Simulation summary

PBEsol on rescaled r2SCAN geometries run on additional N atom in a-TiSi, avg. over cells, w/o ZPE (remark: not checked against measurements; a site's energy may be too low, if the glass itself settled; for H in metallic glasses such barriers are mostly above the measured ones; a learned potential made the glass) finished: activation energy of diffusion = 2.30 eV
optB88-vdW//rev-vdW-DF2 run on the reaction SiH2CH2CHCH2* → CH2CHCH2* + SiH2* on Si-terminated IrSi(011) (axes b < a < c) (remark: the same calculation in rev-vdW-DF2 missed its lab check) finished: activation barrier from the adsorbed reactant = 0.54 eV
scalar-relativistic r2SCAN run on an isolated pair of neutral O and Si atoms, lowest electronic state found, positive if the Si end is positive finished: dipole moment (0.35 Å apart) = -3.57 D, dipole moment (0.4 Å apart) = -3.80 D, dipole moment (0.45 Å apart) = -3.86 D, dipole moment (0.5 Å apart) = -3.84 D, dipole moment (0.6 Å apart) = -3.76 D, dipole moment (0.7 Å apart) = -3.43 D
r2SCAN+rVV10 on rescaled rev-vdW-DF2 geometries run on Ga in place of one Ru atom 3.0 Å below the Ru(10-10) surface (remark: the same calculation in rev-vdW-DF2 missed its lab check on pure metals) finished: substitution energy (Ga taken from gaseous GaH3 minus 3/2 H2, Ru returned to solid Ru) = -1.53 eV, segregation energy (from the like site 4.6 Å deep, negative if this site is favored) = 0.11 eV
r2SCAN ΔSCF on r2SCAN+rVV10 geometries run on a-SiO2 functionalized with OH at 4.1 groups/nm², C atom (in C12H34N4Zr; bonded to 3 H and N; one of 4 alike) of reacted Zr(NEtMe)4 (turned into C12H34N4Zr (with H2 from the slab, on O)), adsorbed at a surface density of 0.69 × 10¹⁴ per cm² (remark: its lab check passed, but had no case like this; one small patch, and a learned potential made the glass; the surface is metastable, as it has a lower form; other products may be lower) finished: core-level C 1s binding energy (from the vacuum level of the adsorbate-free surface, calibrated to one measured line) = 291.50 eV
rev-vdW-DF2//r2SCAN+rVV10 run on bare Co(0001), full inhibitor layer of aniline (bound by aniline → C6H6N* + ½ H2), 1.47 nm² cell, 2.0 molecules per nm² (remark: r2SCAN+rVV10 missed its lab check on layers' densities and losses) finished: mean reaction energy per molecule = -1.19 eV, reaction energy of putting back the most weakly held molecule = -0.99 eV
r2SCAN+rVV10 run on one Ca atom on free-standing pristine monolayer 1H-WS2, where it lands (remark: this method missed its lab check) finished: distance from the sheet's mid-plane = 3.61 Å
HSE06 on r2SCAN geometries run on glassy InGaZnO4, hydroxyl's O at an O vacancy holding two H (charge +2) (remark: such values missed their lab check; a learned potential made the glass; some sites aren't minima in HSE06; some sites include a lasting rearrangement of the glass) finished: size of the quadrupole coupling C_Q of ¹⁷O (mean over 15 sites) = 5.60 MHz, size of the quadrupole coupling C_Q of ¹⁷O (lowest of 15 sites) = 3.91 MHz, size of the quadrupole coupling C_Q of ¹⁷O (highest of 15 sites) = 7.41 MHz, scatter (1σ) of the size of the quadrupole coupling C_Q of ¹⁷O (over 15 sites) = 0.90 MHz, size of the quadrupole coupling C_Q of ¹⁷O (mean over the 4 sites where it's bonded to 1 In and 1 Ga) = 5.40 MHz, size of the quadrupole coupling C_Q of ¹⁷O (mean over the 3 sites where it's bonded to 1 In, 1 Ga and 1 Zn) = 5.51 MHz
r²SCAN run on a Ga dangling bond (backed by three N) near the interface of HfO2 on GaN(0001), 0.7 Å into the GaN from interface 1, the Ga face, (0001), of GaN against HfO2, total charge +1, reaction: Ga-H + H on an anion → bare Ga + H2 (remark: one path at one site in one model; not checked against measurements) finished: energy of the initial state relative to the neutral dangling bond alone, H2 in the gas and a hole at the valence edge of GaN = -2.74 eV, energy of the transition state relative to the neutral dangling bond alone, H2 in the gas and a hole at the valence edge of GaN = -2.04 eV, energy of the final state relative to the neutral dangling bond alone, H2 in the gas and a hole at the valence edge of GaN = -2.35 eV
PBE0-D3(BJ)//ωB97X-D3(BJ) run on the gas-phase dissociative ionization e⁻ + 4-MeOC6H4NH2 → C7H7O (SMILES COc1cc[c]cc1) + NH2⁺ + 2 e⁻, parent molecule: 4-methoxyaniline finished: thermochemical threshold energy at 0 K = 15.48 eV
HSE06 on r2SCAN geometries run on In-Ga-Zn oxide (amorphous, 1:3:6 metal atomic ratio), Ga atom (neighbours O at 1.83, 1.86, 1.88 and 1.90 Å; nearest metal Zn at 2.94 Å; 4.5 Å from the defect) at an O vacancy (charge +1; the missing O was bonded to 4 Zn; nearest metals Zn at 1.9 Å, Zn at 2.0 Å, Zn at 2.8 Å, Zn at 2.9 Å and Zn at 3.2 Å) (remark: not checked against measurements; a learned potential made the glass; this method's Ga and In couplings were 30 to 70% too small in two measured radicals; the isotropic part lacks core polarization; this form is never the stable one in HSE06) finished: isotropic ⁶⁹Ga hyperfine coupling = 39.2 MHz, principal ⁶⁹Ga hyperfine value (smallest in size) = 37.9 MHz, principal ⁶⁹Ga hyperfine value (middle in size) = 38.1 MHz, principal ⁶⁹Ga hyperfine value (largest in size) = 41.6 MHz
rev-vdW-DF2 on r2SCAN+rVV10 geometries run on Hf2Si2O5N2 with an amorphous structure, reaction Hf-O + HF → Hf-F + H-O of one molecule with one Hf-O bond, min. found across such bonds (remark: barely checked against measurements; a learned potential made the glass; probably about 0.2 eV too low, to judge by coupled cluster on molecules; the search is unsure in glasses with a metal; the molecule may have easier ways to react; the attacked bond doesn't fully break) finished: transition-state energy (relative to the free gas and the empty glass) = -0.64 eV
TASK on r2SCAN geometries run on InAs:Zn (F-43m, N_Zn = 5.6×10²⁰ cm⁻³, 3.12% of In sites), periodic doping, neutral charge state, lattice vectors held at pristine r2SCAN+rVV10 values, SOC off (remark: the same calculation in HSE06 missed its lab check) finished: rise of the absorption edge (undoped host with as many holes in rigid bands) = 0.365 eV, optical effective mass (undoped host with as many holes in rigid bands) = 0.460 m_e, unscreened plasma energy (undoped host with as many holes in rigid bands) = 1.29 eV
r2SCAN+rVV10 run on layered hexagonal (held flat) Al0.75Sc0.25N with Ga on 16.7% of the cation sites, clamped to the wurtzite phase's (0001) plane at -2% biaxial strain, one quasi-random Al28Sc12Ga8N48 cell finished: effective coordination number of N = 3.1, mean bond length of N = 1.828 Å
RPBE//rev-vdW-DF2 run on splitting of Ir(CH2CHCH2)3* into co-products Ir(CH2CHCH2)2* and CH2CHCH2* on the (211) face of iridium finished: activation barrier from the adsorbed reactant = 0.16 eV, energy of the transition state relative to the gas-phase reactant = -2.70 eV
ωB97M-V/C-PCM//B3LYP-D4 run on Si–Br bond-breaking reaction of SiH(SiH3)2–Br, a cluster model for Si following halogen-based etching, with OH⁻(aq), extra explicit H2O: 3, etchant: 1 mol/L, pathway: direct, no adduct (remark: this method missed its lab check) finished: Gibbs energy of the reactant complex relative to the separated reactants (25 °C) = 36.7 kJ/mol, Gibbs energy of the product complex relative to the separated reactants (25 °C) = -105.9 kJ/mol
LC-ωPBE-D3(BJ)/SMD//B3LYP-D4 run on aqueous cleavage of the Si-H bond of Si(SiH3)(PH2)(OH)-H (a cluster model of silicon with phosphorus) by F⁻, 3 added explicit waters, c(etchant) = 1 mol/L, along the associative path (remark: this method missed its lab check) finished: Gibbs energy of the reactant complex relative to the separated reactants (25 °C) = 23.0 kJ/mol, Gibbs energy of the first transition state relative to the separated reactants (Si-F forms, 25 °C) = 51.2 kJ/mol, Gibbs energy of the first intermediate relative to the separated reactants (adduct, 25 °C) = 33.4 kJ/mol, Gibbs energy of the second intermediate relative to the separated reactants (with the bond broken and a new group on the center, 25 °C) = 92.3 kJ/mol, Gibbs energy of the third transition state relative to the separated reactants (2 H transfers, 25 °C) = 92.0 kJ/mol, Gibbs energy of the product complex relative to the separated reactants (25 °C) = -38.0 kJ/mol
r2SCAN ΔSCF on r2SCAN+rVV10 geometries run on O(2×1)/Mo(110) with threefold-hollow adsorption at θ_O = 0.5, C atom (bonded to 3 H and C; one of 2 alike) of intact adsorbed ZnEt2, adsorbed at a surface density of 0.89 × 10¹⁴ per cm² (remark: its lab check passed, but had no case like this; at best metastable, as a reacted form is lower) finished: core-level C 1s binding energy (from the Fermi level, calibrated to one measured line) = 283.83 eV
RPBE run on Ti on the Si site at the (011) twin boundary in MnP-type NiSi, 1 solute atom per 0.66 nm² (remark: not checked against measurements) finished: segregation energy from a substitutional site in bulk NiSi (negative if bound) (most stable site) = 0.05 eV
LAK + Landauer transport run on melt-quenched TiN film of about 15 Å thickness between two fcc Ir(111) crystals, most stable of 3 small sampled cells, bottom-to-top order, close-packed rows aligned, the two electrodes aligned (remark: the same calculation in r2SCAN missed its lab check on sharp joins of pure metals; a learned potential made the glass) finished: specific resistance = 8.38 fΩ m², mean electron reflection probability = 94.0 %, Landauer conductance per area = 0.1121 ×10¹⁵ S/m²
HSE run on β-Si3N4 (space group P6_3/m), interstitial C (C_i), charge -1, spin 1/2, about Cs symmetry, nucleus: N with 3 Si at 1.73 to 1.74 Å, 3.47 Å from the atom with the most spin, mean of 2 alike finished: isotropic ¹⁴N hyperfine coupling a = 2.58 MHz, axial ¹⁴N hyperfine coupling b (A∥ = a + 2b) = 0.31 MHz, quadrupole coupling eQVzz/h of ¹⁴N = -2.27 MHz, field-gradient asymmetry η = 0.11, net spin on the atom (in its Voronoi cell) = 0.006 electrons, net s spin on the atom (in its PAW sphere) = 0.001 electrons
transition-state theory on r2SCAN+rVV10 run on single Mo adatom on Cu(111) covered by one pseudomorphic Ru layer (remark: not checked against measurements; the adatom is partly embedded, or the surface buckles under it; the slab's magnetism may be an artefact; the added element's arrangement is assumed; the prefactor is assumed, and may be tenfold off) finished: rate per path of hopping in the easiest direction (25 °C) = 0.096 s⁻¹, rate per path of hopping in the easiest direction (100 °C) = 72 s⁻¹, rate per path of hopping in the easiest direction (250 °C) = 150000 s⁻¹, rate per path of hopping in the easiest direction (400 °C) = 1.1e+07 s⁻¹
r²SCAN run on wurtzite-type BeO, at the equilibrium lattice parameters (remark: not checked against measurements) finished: static permittivity perpendicular to c (at fixed strain) = 6.71, static permittivity along c (at fixed strain) = 7.50, optical permittivity perpendicular to c = 2.94, optical permittivity along c = 3.00
LDA on r2SCAN+rVV10 geometries run on Zr in place of Nb at the 180° domain wall on (11-20) in R3c LiNbO3, the Y wall, charge -1, defect at (0, 0, 0) of the non-polar parent's rhombohedral cell, one defect per 82 Å² of wall (remark: not checked against measurements; uncorrected for its images' field, which can attract the wall) finished: binding energy to the wall (positive if they attract) = 0.046 eV, size of its energy difference between the two domains = 0.003 eV